First-principles data

| Crystal | Case | Theory | Remark | Result |
|---|---|---|---|---|
| amorphous In-Ga-Zn oxide (In:Ga:Zn = 1:3:2) | Zn atom (neighbours O at 1.88, 1.95, 1.96 and 2.27 Å; nearest metal Ga at 2.94 Å; 4.4 Å from the defect) at an O vacancy (charge +1; the missing O was bonded to 3 Ga; nearest metals Ga at 1.7 Å, Ga at 1.9 Å, Ga at 2.2 Å, Ga at 3.4 Å and Ga at 3.5 Å) | HSE06 on r2SCAN geometries | not checked against measurements; a learned potential made the glass; the isotropic part lacks core polarization; this form is never the stable one in HSE06 | isotropic ⁶⁷Zn hyperfine coupling 5.7 MHz; principal ⁶⁷Zn hyperfine value (smallest in size) 5.0 MHz; principal ⁶⁷Zn hyperfine value (middle in size) 5.5 MHz; principal ⁶⁷Zn hyperfine value (largest in size) 6.5 MHz |
| aqueous etch step in which water, assisted by HF, cleaves the Si-Si bond of the Si cluster model Si(SiH3)F2-SiH3 | 3 additional explicit H₂O, etchant at 1 mol L⁻¹, alternative pathway (associative) rather than the lowest found | ωB97M-V/SMD//B3LYP-D4 | this method missed its lab check | Gibbs energy barrier at 25 °C (largest rise from the reactants or any minimum reached first) 100.1 kJ/mol |
| monoclinic hafnium oxide | Ru-for-Hf substitution (RuHf), charge -3, spin 1/2, about C1 symmetry, nucleus: O with 3 Hf at 2.04 to 2.15 Å, 3.13 Å from the atom with the most spin | HSE06 hybrid DFT | this charge is never the stable one | net p spin on the atom (in its PAW sphere) 0.009 electrons |
| amorphous organosilicate dielectric (SiCOH) averaging 0.33 methyl groups per silicon atom (simulated as Si30C10O55H30) | reaction Si-CH3 + H2O → Si-OH + CH4 of one molecule with one Si-CH3 bond, one bond chosen for a low TS, 1.83 Å long, coordination 3 O + 1 C at the attacked Si and 3 H + 1 Si at the leaving C, angles to the bond at that C 109°, 111°, 113° | rev-vdW-DF2 on r2SCAN+rVV10 geometries | not checked against measurements; the glass is a bond-switching model | energy of the molecule beside the bond before it reacts (relative to the free gas and the empty glass) -0.28 eV |